First-principles data

We ran PET-OMAD-S (machine-learned potential) on monoclinic Mg₂NbN₃ (C2/c) and found that its frequency of the highest optical mode at Γ in the computed cell is 767.5 cm-1.